Crystal	Space group	Functional	Remark	Result
Sb4S5	P21	r2SCAN+D3(BJ)	-	hole conductivity effective mass (directional harmonic mean) 1.490 m₀
As2B4PSb	R3m, No. 160	MS2	-	hole conductivity effective mass (directional harmonic mean) 0.306 m₀
CoO2Se2Sr2Zn	P3m1, No. 156	r²SCAN	not the ground state	hole conductivity effective mass (directional harmonic mean) 0.511 m₀; maximum local spin moment 2.337 μB
Mg4STe3	Amm2	MS-PBEl	-	hole conductivity effective mass (directional harmonic mean) 0.506 m₀
lanthanum scandium oxide LaScO3	P-6m2, No. 187	TASK	-	hole conductivity effective mass (directional harmonic mean) 1.595 m₀
magnesium mercury zinc selenide MgHgZn2Se4	I-42m, No. 121	AM05	-	hole conductivity effective mass (directional harmonic mean) 0.242 m₀
As2SSe2	R-3m, No. 166	r2SCAN+D4	doubtful	hole conductivity effective mass (directional harmonic mean) 0.655 m₀
CaCd2ZnS4	R3m	PBEsol	-	hole conductivity effective mass (directional harmonic mean) 0.594 m₀